First-principles data

According to r²SCAN, Ag solute at the Σ3 (112)[1-10] STGB in fcc Cu (area per solute atom of 0.63 nm²) (remark: not checked against measurements) has a free-surface segregation energy from a substitutional site in bulk Cu (negative if bound) (solute at its most stable site on either fracture surface) of -0.76 eV.